Simulation summary

| compound | case | method | remark | total in-plane IR intensity per cell (both components added) [km/mol] |
|---|---|---|---|---|
| hydroxylated (101) face of α-cristobalite SiO2 with 4.9 OH nm⁻² present as single silanols | band of the skeletal bend at CH bonded to two C and Ir (mixed with the skeletal bend at Ir bonded to four C and O; the 3rd highest in wavenumber of 4 such; one mode per cell) at the reacting site after the step O-H* + Ir(MeCp)(chd) → O-Ir(chd)* + MeCpH (chd = 1,3-cyclohexadiene), computational cell 1.6 nm² in area | GGA-PBEsol | not checked against measurements; the product may have lower forms; rough, from few k-points | 1.0 |